Simulation summary

Within HSE, a substitutional S atom complexed with a monovacancy (SSi–VSi) in elemental silicon (Si) (charge -1, spin 1/2, about Cs symmetry, nucleus: Si with 4 Si at 2.37 to 2.43 Å, 2.43 Å from the atom with the most spin, mean of 2 alike) (remark: sensitive to the k-mesh) is found to have a net spin on the atom (in its Voronoi cell) of 0.067 electrons, a net s spin on the atom (in its PAW sphere) of 0.007 electrons, a net p spin on the atom (in its PAW sphere) of 0.017 electrons and a net d spin on the atom (in its PAW sphere) of 0.003 electrons. Cu on the Zn site complexed with interstitial H (Cu$_{Zn}$–H$_{i}$) in zinc monoxide (ZnO) (charge +1, Cs symmetry, local vibrational mode: the highest of 4, mainly a stretch of O-H) was studied in r²SCAN, where its share of the mode's kinetic energy (on the defect's H) equals 0.94, its share of the mode's kinetic energy (on an O 0.97 Å from the defect's H) equals 0.06 and its angle of the motion from the c axis (for the defect's H) equals 68 degrees. Within CCSD(T)//ωB97X-D3(BJ), the gas-phase ion-pair formation e⁻ + Al(MeCp)Me → AlMe⁺ + MeCp⁻ + e⁻ (remark: not checked against measurements) is found to have a thermochemical threshold energy at 0 K of 8.10 eV. the aqueous cleavage of the Si-O bond of Si(OSiH3)2(CH3)-OSiH3 (a cluster model of a low-k organosilicate) by HF (3 further explicit waters, etchant at 1 mol/L, associative path) was studied in PBE0-D3(BJ)/SMD//B3LYP-D4 (remark: this method missed its lab check; in ωB97M-V/SMD it lies below a neighboring minimum, so is no barrier from that side), where its Gibbs energy of the second transition state relative to the separated reactants (Si-O breaks and H transfer, 25 °C) equals 65.3 kJ/mol. Within r²SCAN, thiospinel Zr$_{2}$CuS$_{4}$ (r2SCAN structure) is found to have a product ρλ of resistivity and mean free path (constant mean free path) of 22.1 ×10⁻¹⁶ Ω m². An O atom (of a hydroxyl; neighbours Ga at 1.98 Å (which has 4 O), In at 2.32 Å (5 O); H at 0.962 Å; 0.96 Å from the defect) at interstitial H (charge -1; as a hydroxyl; nearest metals Ga at 2.6 Å, In at 2.9 Å, In at 3.0 Å, Ga at 3.8 Å and Zn at 3.8 Å) in low-density amorphous structure of InGaZnO$_{4}$ at 4.75 grams per cubic centimetre was studied in LAK ΔSCF on r²SCAN geometries (remark: a learned potential made the glass; metals trap two of the electrons, and in HSE06 such forms are almost never as stable as charge +1; without the cell's charged background, about 0.2 eV higher per unit of positive charge), where its core-level O 1s binding-energy shift (relative to its element's mean in the defect-free film) equals 0.57 eV. Within optB88-vdW//r²SCAN+rVV10, the reaction Ta(NtBu)(NMe2)3 → Ta(NtBu)(NMe2)2* + NMe2* (Ta(NtBu)(NMe2)3 = (tert-butylimido)tris(dimethylamido)tantalum) on pristine Ru(0001) (1.01 nm² cell) (remark: r2SCAN+rVV10 missed its lab check on barriers; crowded by its periodic images) is found to have an activation barrier (from the adsorbed state) of 0.39 eV and a transition-state energy (relative to the separated reactants) of -2.93 eV. In$_{3}$Pt$_{2}$ (P-3m1, No. 164) (r2SCAN structure) was studied in r²SCAN with spin–orbit coupling + Boltzmann transport with a constant mean free path (remark: the same calculation in r2SCAN missed its lab check), where its ordinary weak-field Hall coefficient at 295 K (negative if electron-like) (field along a) equals 5.17 ×10⁻¹⁰ m³/C, its ordinary weak-field Hall coefficient at 295 K (negative if electron-like) (field along c) equals 5.51 ×10⁻¹⁰ m³/C and its ordinary weak-field Hall coefficient at 295 K (negative if electron-like) (averaged over directions) equals 5.29 ×10⁻¹⁰ m³/C. Within r²SCAN+rVV10, the reaction P (second layer) + Ge (top layer) → P (top layer) + Ge (second layer) (direct exchange between the top two layers; the two bonded atoms swap places directly, with no adatom or vacancy to help) on bare germanium (001) wafer surface, 2×1 reconstructed (2.56 nm² cell) (remark: not checked against measurements) is found to have a reaction energy of -0.26 eV and a reaction energy (to the product, at the best site found) of -0.32 eV. the aqueous cleavage of the Si-N bond of Si(OSiH3)(NH2)2-NHSiH3 (a cluster model of silicon oxynitride) by HF2⁻ (3 further explicit waters, etchant at 1 mol/L, associative path) was studied in ωB97M-V/C-PCM//B3LYP-D4 (remark: this method missed its lab check), where its Gibbs energy of the product complex relative to the separated reactants (25 °C) equals -37.8 kJ/mol. Within rev-vdW-DF2 on r²SCAN+rVV10 geometries, the reaction B-O + H2O → B-OH + H-O of one molecule with one B-O bond in borosilicate glass with four B to 15 Si (modelled as Si30B8O72) (at one 1.37 Å bond picked for a low product, with the attacked B bonded to 3 O, and the leaving O to 2 B at an angle of 130° to the bond) (remark: not checked against measurements; the glass is a bond-switching model) is found to have an energy of the molecule beside the bond before it reacts (relative to the free gas and the empty glass) of -0.44 eV. Sc in place of one Si atom 2.5 Å below the Ni/Si-terminated NiSi(111) surface (axes b < a < c) was studied in rev-vdW-DF2, where its height of Sc above the clean surface's top atoms equals -2.08 Å, its displacement of Sc from the lattice site equals 0.46 Å, its distance from Sc to the nearest Ni equals 2.40 Å, its distance from Sc to the nearest Si equals 2.81 Å, its Bader charge of Sc equals 1.43 e and its largest displacement of a host atom equals 0.62 Å. A C atom (in CO; bonded to O, and to 3 Ir of the surface) of the adsorbed product of the step CoCp(CO)2 → Co(C5H5)(CO)* + CO* on bare Ir(111) (coverage 0.98 per nm²) was studied in RPBE ΔSCF on r²SCAN+rVV10 geometries (remark: its lab check passed, but had no case like this; the product may have lower forms), where its core-level C 1s binding energy (from the Fermi level, calibrated to one measured line) equals 285.44 eV. NiLaP (P6$_{3}$/mmc, No. 194) (r2SCAN structure) was studied in HSE06 + Boltzmann transport with a constant mean free path (remark: not checked against measurements), where its transverse orbital magnetoresistance Δρ/ρ (averaged over three axes, with field times mean free path at 100 T nm) equals 1.6 %, its transverse orbital magnetoresistance Δρ/ρ (averaged over three axes, with field times mean free path at 1000 T nm) equals 41 %, its longitudinal orbital magnetoresistance Δρ/ρ (averaged over three axes, with field times mean free path at 100 T nm) equals 0.075 % and its longitudinal orbital magnetoresistance Δρ/ρ (averaged over three axes, with field times mean free path at 1000 T nm) equals 1.4 %. gaseous GeMe3(OAc) (name: (acetato)trimethylgermane) was studied in r²SCAN-D4//ωB97X-D3(BJ) (remark: not checked against measurements; the ion is at best metastable), where its adiabatic electron affinity (the anion is in loosely held pieces) equals -0.62 eV and its anion vertical detachment energy (the anion is in loosely held pieces) equals 2.75 eV. Nd-doped wurtzite AlN with Nd on 8.33% of cation sites (stress-free, one quasi-random Al44Nd4N48 cell) was studied in r²SCAN+rVV10, where its volume per cation site equals 22.07 Å³, its c/a ratio equals 1.593 and its mean internal parameter u equals 0.3832. the reaction C$_{2}$F$_{5}$CH$_{2}$OH(g) → CF$_{3}$CF$_{2}$CH$_{2}$(g) + OH(g) (parent molecule: 2,2,3,3,3-pentafluoro-1-propanol) was studied in ωB97M-V//ωB97X-D3(BJ) (remark: not checked against measurements), where its bond dissociation energy at 0 K equals 4.00 eV. Within optB88-vdW on rev-vdW-DF2 geometries, an ordered monolayer of the alcohol C18H38O (R-OH → RO* + ½ H2, R = octadecyl) on clean copper (111) surface (4.55 molecules per nm², 1 per cell) (remark: not checked against measurements; noisy by about 0.05 eV) is found to have a work function of the uncoated surface of 5.08 eV. Within RPBE on r²SCAN geometries, La on Mo's site at the coherent twin boundary on (112) in Mo (Im-3m) (remark: not checked against measurements) is found to have a segregation energy (on the site nearest the fault plane, negative if bound) of -0.272 eV and a segregation energy (on the lowest site near the fault, negative if bound) of -0.523 eV. monoclinic (P21/c) ZrO2 with Ga on 3.12% of the cation sites and Nb on 3.12% of the cation sites (stress-free, one quasi-random Zr30GaNbO64 cell) was studied in HSE (remark: not checked against measurements), where its calculated band gap (counting any defect levels) equals 4.67 eV. The recoil ejection of O from the surface of initially bare TiN(100), then modified (N replaced by 2 O: 1.4 per nm²) (kick along the outward normal to the O atom, which has 1 O-Ti bond to the surface and is outermost, 0.71 nm² cell at 0 K, one trajectory after a recoil of 8.362 eV) was studied in r²SCAN molecular dynamics, where its rise of the O (at 5.7 fs) equals 0.53 Å, its rise of the O (at 13.02 fs) equals 1.06 Å, its rise of the O (at 20.68 fs) equals 1.50 Å, its rise of the O (at 32.07 fs) equals 2.03 Å, its rise of the O (at 46.01 fs) equals 2.56 Å and its rise of the O (at 59.14 fs) equals 3.01 Å. Within r²SCAN+rVV10, a free-standing (100) film of 6 cation layers cut from monoclinic (P21/c) Hf0.5Zr0.5O2 (Hf and Zr in alternate planes, with 1 × (3 O replaced by 2 N) on each face per 27 Å² cell) (remark: the same calculation in HSE06 missed its lab check; the k-mesh can miss a band edge) is found to have an ionisation energy (from the bulk band edge, mean of both faces) of 5.95 eV. wurtzite AlN with B on 8.33% of the cation sites ((0001) film at +2% biaxial strain, one quasi-random Al44B4N48 cell) was studied in r²SCAN+rVV10, where its effective coordination number of Al equals 4.0, its mean bond length of Al equals 1.902 Å, its effective coordination number of B equals 3.9, its mean bond length of B equals 1.674 Å, its effective coordination number of N equals 3.8 and its mean bond length of N equals 1.869 Å. Within DFT-LDA, 1L PtSe$_{2}$ sliding on 1L HfS$_{2}$ in parallel orientation from AbC-AbC to AbC-BcA stacking (sites lettered from the bottom, anions in capitals, strained to a common lattice) (remark: not checked against measurements) is found to have a lattice constant of 3.620 Å, a change in the electrostatic potential step (vacuum above minus below) of 107.5 mV, a switchable 2D polarization (half the magnitude of the change in the vertical dipole per area) of 0.476 pC/m, a sliding barrier (out of AbC AbC stacking) of 32.24 meV per unit cell, a sliding barrier per area (out of AbC AbC stacking) of 2.841 meV/Å² and a sliding barrier (out of AbC BcA stacking) of 6.66 meV per unit cell.